Simulation summary

Task: estimate the r2SCAN meta-GGA result for Si-site S in zinc blende SiGe (an ordered alloy, net spin 0 μB at charge +2 and 1 μB at charge +1) (remark: this method missed its lab check).
Answer: transition level above valence band (+2/+1) 0.14 eV and transition level below conduction band (+2/+1) 0.63 eV

Task: estimate the RPBE//rev-vdW-DF2 result for Ta(NH3)Cp(CO) adsorbed on N-terminated ε-TaN(10-11) (remark: the same calculation in rev-vdW-DF2 missed its lab check).
Answer: formation energy (against Ta(s), CH4(g), H2O(g), NH3(g) and H2(g)) 6.11 eV

Q: What does r2SCAN+rVV10//rev-vdW-DF2 give for atomic C adsorbed on Ru(0001) precovered with 5.9 N per nm² (1.02 nm² cell) (remark: the same calculation in rev-vdW-DF2 missed its lab check on clean surfaces)?
A: The formation energy (against CH4(g) and H2(g)) is 2.30 eV and the change in adsorption energy from the clean surface (positive if weaker) is 1.16 eV.

Q: What does r2SCAN meta-GGA give for a Zn atom (bonded to 4 O at 1.92 to 2.16 Å) in amorphous oxide of In and Zn in the atomic ratio 1:1 (defect-free, quenched sample 4) (remark: such values missed their lab check; a learned potential made the glass)?
A: The quadrupole coupling C_Q of ⁶⁷Zn is 26.3 MHz and the field-gradient asymmetry η is 0.52.

Q: What does DD-PBE0 on HSE06 geometries give for N on the Al site in aluminum nitride (charge +1, spin 1/2, about Cs symmetry, nucleus: N with 1 N at 1.44 Å and 3 Al at 1.98 to 2.11 Å, 1.44 Å from the atom with the most spin)?
A: The isotropic ¹⁴N hyperfine coupling a is 0.52 MHz, the axial ¹⁴N hyperfine coupling b (A∥ = a + 2b) is 4.12 MHz, the quadrupole coupling eQVzz/h of ¹⁴N is 5.97 MHz and the net spin on the atom (in its Voronoi cell) is 0.062 electrons.

Task: estimate the ωB97X-D3(BJ) result for gaseous TiCl⁻ (triplet, anion of: titanium monochloride).
Answer: zero-point energy 0.019 eV and harmonic wavenumber 310 cm-1

Task: estimate the r2SCAN meta-GGA result for an O atom (bonded to 1 In, 2 Ga and 1 Zn; 3.75 Å from the defect) at interstitial H (charge -1; as a hydroxyl; nearest metals In at 2.3 Å, Ga at 2.5 Å, In at 2.5 Å, Ga at 2.8 Å and Zn at 3.0 Å) in a-InGaZnO4 model prepared by cooling at 3 K/ps (remark: such values missed their lab check; a learned potential made the glass; metals trap two of the electrons, and in HSE06 such forms are almost never as stable as charge +1).
Answer: quadrupole coupling C_Q of ¹⁷O 4.66 MHz and field-gradient asymmetry η 0.86

Task: estimate the DD-PBE0 on r2SCAN geometries result for an extra Al atom in amorphous MgAl2O4 (charge 0, mean over cells' lowest sites) (remark: not checked against measurements; a learned potential made the glass; an electronic state is unsure).
Answer: solution energy (against a free Al atom) -0.60 eV

Task: estimate the r2SCAN molecular dynamics result for one impact of a neutral 35 eV Ar atom on Cl/Si(100)-(2×1) (two Cl per dimer, one on each atom) (incident along the normal, on a line that passes 1.91 Å from Si 1.2 Å below the top and 0.14 Å from Si 2.5 Å below the top, slab at 0 K, at the moment of the greatest force on the projectile) (remark: one trajectory, not a mean).
Answer: force on the projectile 43.6 eV/Å, distance from the projectile to the nearest Si atom 1.49 Å and kinetic energy of the projectile 8.00 eV

Task: estimate the CCSD(T)//ωB97X-D3(BJ) result for gas-phase negative ion formation via e⁻ + MoH2F → MoH2⁻ + F (remark: not checked against measurements).
Answer: thermochemical threshold energy at 0 K 4.11 eV

Q: What does rev-vdW-DF2 give for Co(CO)3 on the mixed aluminum/cobalt-terminated CoAl (110) surface?
A: The net Bader charge on the adsorbate is -1.02 e, the work function change on adsorption (one adsorbate per 0.91 nm²) is 0.83 eV and the highest harmonic wavenumber of the adsorbate is 2012 cm-1.

Q: What does ωB97M-V without VV10//ωB97X-D3(BJ) give for gaseous SiCpH (name: (cyclopentadienyl)hydridosilicon)?
A: The dipole moment is 1.03 D.